WReS2Te2 (No. 164) was studied in r2SCAN+D3(BJ), where its DOS within ~0.4 eV of EF equals 0.372 states/eV per atom. In experiments on unstrained Ga0.5In0.5As (alloy, F-43m), the band gap is 0.81 eV. Within HSE06, InGaAs2 (No. 156) (biaxial ε∥ = +0.8%, (10-10) plane) is found to have a calculated Eg of 0.39 eV.